When a Si dopant on a Hf site next to a Ti dopant on a Hf site in o-HfO₂ [Pca2₁] (charge -3, spin 3/2, about C1 symmetry, nucleus: O with 1 Si at 1.67 Å, 1 Hf at 2.11 Å and 1 Ti at 2.20 Å, 2.2 Å from the atom with the most spin) is calculated with DD-PBE0 on HSE06 geometries (remark: a state with opposed spins is lower; the ground state is unsure; the electron may be partly the host's own; the sign means little, as η is near 1), the ¹⁷O quadrupole coupling constant is -2.92 MHz.

We ran r2SCAN on HSE06 geometries on a Hf dopant on an Al site next to a N dopant on an O site in theta-Al₂O₃ (charge -1, spin 1/2, on the Al site with 6 O at a mean 1.93 Å and the O site with 4 Al at a mean 1.93 Å, about Cs symmetry, nucleus: O with 3 Al at 1.77 to 1.86 Å, 3.4 Å from the atom with the most spin) and found that its ¹⁷O quadrupole coupling constant is 2.87 MHz and its spin density integrated over the atom's Voronoi cell is 0.049 electrons.

We ran r2SCAN on HSE06 geometries on a Ga dopant on a Hf site next to a vacant O site in ordered Hf₀.₅Zr₀.₅O₂ [Pc] (polar orthorhombic phase, Hf and Zr in alternate (001) planes, charge -2, spin 1/2, on the O site with 2 Hf and 1 Zr at a mean 2.11 Å, about C1 symmetry, nucleus: O with 1 Hf at 2.02 Å, 1 Ga at 2.04 Å and 1 Zr at 2.15 Å, 4.19 Å from the atom with the most spin) and found that its ¹⁷O quadrupole coupling constant is -2.26 MHz and its spin density integrated over the atom's Voronoi cell is 0.018 electrons.